{"formula": "beta-copper(II) pyroarsenate", "xc": "HSE06", "calculated least direct gap [eV]": 3.68}
{"formula": "VOTe", "sg": "Pmmn, no. 59", "xc": "r²SCAN+rVV10", "field gradient Vzz (V) [×10²¹ V/m²]": 1.53, "field gradient's asymmetry (V)": 0.97, "quadrupole coupling size (V) [MHz]": 1.92, "highest NQR line (V) [MHz]": 0.370, "field gradient Vzz (O) [×10²¹ V/m²]": 1.13, "field gradient's asymmetry (O)": 0.22}
{"formula": "Sr4Sb2S", "sg": "Cmce, no. 64", "xc": "r²SCAN+rVV10", "electrons per atom (filled shells, Sb 5s)": 1.8, "band centre from the valence band top (filled shells, Sb 5s) [eV]": -7.87, "electrons per atom (filled shells, Sb 5p)": 4.9, "band centre from the valence band top (filled shells, Sb 5p) [eV]": -0.98, "electrons per atom (filled shells, S 3p)": 5.4, "band centre from the valence band top (filled shells, S 3p) [eV]": -3.38}
{"formula": "PdNi2Mo", "sg": "Pmmm, no. 47", "xc": "r²SCAN", "absorption of a small sphere in water (400 to 700 nm) [μm²/μm³]": 7.9, "absorption of a small sphere in water (700 to 1350 nm) [μm²/μm³]": 3.1}
{"formula": "SnNb4SiC2", "sg": "P-6m2, no. 187", "xc": "r²SCAN", "electrons per atom (filled shells, Nb 4d)": 4.2, "band centre from the Fermi level (filled shells, Nb 4d) [eV]": -3.32, "electrons per atom (filled shells, Sn 5s)": 1.4, "band centre from the Fermi level (filled shells, Sn 5s) [eV]": -8.04, "electrons per atom (filled shells, Sn 5p)": 2.7, "band centre from the Fermi level (filled shells, Sn 5p) [eV]": -3.75}
{"formula": "CeSr2NaF8", "sg": "I-4m2, no. 119", "xc": "r²SCAN+U", "calculated least direct gap [eV]": 2.03}
{"formula": "VP2O7", "sg": "P21/c", "xc": "r²SCAN+U", "hole mass (along b) [m_e]": 3.2}
{"formula": "YAg", "sg": "Pnma", "xc": "r²SCAN", "nearest neighbours (Ag–Ag) [Å]": 2.96, "nearest neighbours (Y–Ag) [Å]": 3.00}
{"formula": "BeLiBr3", "sg": "P21/m, no. 11", "xc": "r²SCAN+rVV10 shifted to the HSE06 gap", "onset of direct absorption at 1 per μm [eV]": 6.08, "calculated onset above band gap [eV]": 0.21, "onset of direct absorption at 10 per μm [eV]": 6.81, "direct absorption at 589 nm [per μm]": 0.00, "efficiency of an ideal solar cell 0.5 μm thick by direct absorption [%]": 0.0}
{"formula": "Y2Ru3Al", "sg": "P63/mmc", "xc": "r²SCAN", "width of hyperbolic range [eV]": 0.00, "mean interband ε2 from 800 to 2500 nm": 50}
{"formula": "MnTeI", "sg": "Pmmn", "xc": "r²SCAN+rVV10", "electrons per atom (filled shells, Mn 3d)": 5.4, "band centre from the Fermi level (filled shells, Mn 3d) [eV]": -3.65, "electrons per atom (filled shells, Te 5s)": 1.9, "band centre from the Fermi level (filled shells, Te 5s) [eV]": -11.25, "electrons per atom (filled shells, Te 5p)": 4.6, "band centre from the Fermi level (filled shells, Te 5p) [eV]": -2.82}
{"formula": "Hf2CoNi6", "sg": "C2/m", "xc": "r²SCAN", "volume [Å³ per atom]": 12.5}
{"formula": "PtTi6C4", "sg": "Cmcm, no. 63", "xc": "r²SCAN", "volume [Å³ per atom]": 12.0}
{"formula": "GdCrVO6", "sg": "Cc", "xc": "r²SCAN+U shifted to the HSE06 gap", "refractive index at long wavelengths": 2.35, "electronic permittivity": 5.54, "refractive index at 589 nm": 2.52, "birefringence at long wavelengths": 0.244, "birefringence at 589 nm": 0.320, "onset of direct absorption at 1 per μm [eV]": 2.50}
{"formula": "Ga2Au2Mg2Ba", "sg": "R-3m, no. 166", "xc": "r²SCAN", "permittivity at 633 nm (ε1)": -4.4, "permittivity at 633 nm (ε2)": 12}
{"formula": "HfMoGa2", "sg": "Pnma", "xc": "r²SCAN", "states at the Fermi level [per eV per atom]": 0.39}
{"formula": "Pb2CmSbO6", "sg": "C2/c, no. 15", "xc": "r²SCAN", "electrons per atom (filled shells, Cm 5f)": 7.1, "band centre from the valence band top (filled shells, Cm 5f) [eV]": -0.87, "electrons per atom (filled shells, Sb 5s)": 0.7, "band centre from the valence band top (filled shells, Sb 5s) [eV]": -8.19, "electrons per atom (filled shells, Sb 5p)": 1.1, "band centre from the valence band top (filled shells, Sb 5p) [eV]": -4.92}
{"formula": "Ga2Pt2MgBa", "sg": "P-3m1, no. 164", "xc": "r²SCAN", "mean Bader basin volume (Ba) [Å³]": 27.9, "mean Bader basin volume (Mg) [Å³]": 5.7, "mean Bader basin volume (Pt) [Å³]": 29.7, "mean Bader basin volume (Ga) [Å³]": 17.9}
{"formula": "BaEr2CuO5", "sg": "Pnma", "xc": "r²SCAN+U", "Neel temperature without 4f moments [K]": 15, "mean field temperature without 4f moments [K]": 28, "Curie Weiss temperature without 4f moments [K]": -31, "magnon bandwidth [meV]": 16, "fastest magnon speed [km/s]": 12}
{"formula": "CsCl-type cesium bromide", "experimental value": "refractive index = 1.6971 (at 589 nm, 297 K), electronic permittivity = 2.83 (low temperature)", "xc": "r²SCAN+rVV10 shifted to the HSE06 gap", "refractive index at long wavelengths": 1.75, "electronic permittivity": 3.06, "refractive index at 589 nm": 1.78, "Abbe number": 37, "onset of direct absorption at 1 per μm [eV]": 5.79, "calculated onset above band gap [eV]": 0.01}
{"formula": "K3Tl3ZrO8", "sg": "R-3m", "xc": "r²SCAN", "energy above hull [meV/atom]": 60, "cohesive energy [eV/atom]": 4.11, "density [g/cm³]": 6.37, "formation energy with spin-orbit coupling [eV/atom]": -1.614}
{"formula": "SnRu5Ti4", "sg": "P4/mmm, no. 123", "xc": "r²SCAN", "colour CIELAB (L*)": 81, "colour CIELAB (a*)": 2, "colour CIELAB (b*)": -3, "colour CIELAB (C*)": 3}
{"formula": "Fe2CuCaBa2F14", "sg": "C2/c, no. 15", "xc": "r²SCAN+U", "calculated band gap [eV]": 3.36}
{"formula": "Cu4MgSi2", "sg": "R-3m, no. 166", "xc": "r²SCAN", "states at the Fermi level [per eV per atom]": 0.31}
{"formula": "Al2Pd4HfLa", "sg": "P-6m2, no. 187", "xc": "r²SCAN", "nearest neighbours (Pd–Al) [Å]": 2.59, "nearest neighbours (Hf–Pd) [Å]": 2.78, "nearest neighbours (La–Pd) [Å]": 3.09}
{"formula": "Al8Fe4Y", "sg": "I4/mmm, no. 139", "xc": "r²SCAN", "field gradient Vzz (Y) [×10²¹ V/m²]": 4.04, "field gradient's asymmetry (Y)": 0.00, "field gradient Vzz (Fe) [×10²¹ V/m²]": -2.23, "field gradient's asymmetry (Fe)": 0.18}
{"formula": "Zn3Au4", "sg": "Im-3m, no. 229", "xc": "r²SCAN", "volume [Å³ per atom]": 16.9}
{"formula": "Ru2CaGeC", "sg": "Cmcm, no. 63", "xc": "r²SCAN", "nearest neighbours (Ru–C) [Å]": 1.83, "nearest neighbours (Ru–Ge) [Å]": 2.52, "nearest neighbours (Ca–C) [Å]": 2.73}
{"formula": "Al3Fe4Nb", "sg": "P4/mmm, no. 123", "xc": "r²SCAN", "colour CIELAB (L*)": 76, "colour CIELAB (a*)": -3, "colour CIELAB (b*)": 0.00, "colour CIELAB (C*)": 3}
{"formula": "Al2La8Si", "sg": "C2/m, no. 12", "xc": "r²SCAN", "states at the Fermi level [per eV per atom]": 0.83}
{"formula": "TaURb2O6", "sg": "Fm-3m, no. 225", "xc": "r²SCAN+U", "electrons per atom (filled shells, Ta 5d)": 2.3, "band centre from the valence band top (filled shells, Ta 5d) [eV]": -3.90, "electrons per atom (filled shells, O 2p)": 4.8, "band centre from the valence band top (filled shells, O 2p) [eV]": -2.53}
{"formula": "Sb4AsTe7", "sg": "P-3m1", "xc": "r²SCAN+rVV10", "electrons per atom (filled shells, As 4p)": 3.1, "band centre from the Fermi level (filled shells, As 4p) [eV]": -4.16, "electrons per atom (filled shells, Te 5s)": 1.9, "band centre from the Fermi level (filled shells, Te 5s) [eV]": -11.79, "electrons per atom (filled shells, Te 5p)": 4.2, "band centre from the Fermi level (filled shells, Te 5p) [eV]": -3.36}